Computed values

When CeCrZrO6 (P42nm) is calculated with r²SCAN+U shifted to the HSE06 gap, the refractive index at 589 nm (across c) is 3.18 and the refractive index at 589 nm (along c) is 2.63.

When monoclinic Ba3Ac2UAs6 (C2/m, no. 12) is calculated with r²SCAN+rVV10, the field gradient Vzz (Ac) is 9.16 ×10²¹ V/m² and the field gradient's asymmetry (Ac) is 0.04.

When orthorhombic Sr2Pd2ZnAl (Ibam, no. 72) is calculated with r2SCAN, the states at the Fermi level is 0.51 per eV per atom.

When monoclinic Li3Ge3P7 (P21/m, no. 11) is calculated with r2SCAN, the electrons per atom (filled shells, Ge 4s) is 1.3, the band centre from the valence band top (filled shells, Ge 4s) is -9.84 eV, the electrons per atom (filled shells, Ge 4p) is 2.4, the electrons per atom (filled shells, P 3p) is 3.7 and the band centre from the valence band top (filled shells, P 3p) is -3.13 eV.

When cubic Pt4AuSe8 (F-43m, no. 216) is calculated with r2SCAN, the states at Fermi level with spin-orbit coupling is 0.42 per eV per atom.

When triclinic C9H10N2O5 (P-1, no. 2) is calculated with r²SCAN+rVV10, the electrons per atom (filled shells, N 2p) is 3.9 and the band centre from the valence band top (filled shells, N 2p) is -4.06 eV.

When beta-diniobium nitride is calculated with r2SCAN, the states at the Fermi level per eV per atom of its element (Nb 4d) is 0.50 and the states at the Fermi level per eV per atom of its element (N 2p) is 0.042.

When orthorhombic Y3RuIn2 (Cmmm, no. 65) is calculated with r2SCAN, the volume is 24.1 Å³/atom.

When Hf5C4N (Immm) is calculated with r2SCAN, the mean Bader basin volume (Hf) is 11.0 Å³, the mean Bader basin volume (C) is 13.8 Å³ and the mean Bader basin volume (N) is 12.8 Å³.

When orthorhombic Ca8Pd2Au3 (Cmmm, no. 65) is calculated with r2SCAN, the computed band gap with spin-orbit coupling is 0.00 eV.

When Mg3AgGa (C2/m) is calculated with r2SCAN, the colour CIELAB (L*) is 92, the colour CIELAB (a*) is 0.00, the colour CIELAB (b*) is -1 and the colour CIELAB (C*) is 1.

We ran r2SCAN on orthorhombic SrMgGa3 (Cmcm, no. 63) and found that its permittivity at 633 nm (ε1) is 0.97 and its permittivity at 633 nm (ε2) is 17.